Computed values

TiWAlC (space group P-6m2, #187) (P-6m2 order with 33% unlike pairs) was studied in GGA-PBE, where its mean atomic volume equals 13 Å^3/atom.
ordered InGa0.5Al0.5O3 (space group P-6m2, #187) (-1.6% uniaxial strain along [0001]) was studied in GGA-PBE, where its static dielectric constant equals 12.